DFT-LDA predicts that Mg-Nb co-doped wurtzite GaN with 8.33% Mg and 4.17% Nb on the cation sites (stress-free, Ga42Mg4Nb2N48 SQS supercell, one configuration) (remark: not checked against measurements) has an ε⊥(0) relative to c at fixed strain of 10.22 and an ε33^S (static) of 11.45.

HSE06-D3(BJ)//r²SCAN+rVV10 with a ωB97M-V cluster correction predicts that the reaction Si3H8(g) → Si2H5* + SiH3* (dissociative adsorption) at the two atoms of one dimer (bare Ge and bare Ge) on Ge(001)-(2×1):H surface, apart from the reacting sites (surface supercell of 2.56 nm²) (remark: r2SCAN+rVV10 missed its lab check on barriers; one fragment hasn't reached its own site) has an Ea from the adsorbed state of 0.26 eV, a transition-state energy relative to the separated reactants of -0.40 eV and an overall energy barrier (largest rise from any state to a later one) of 0.26 eV.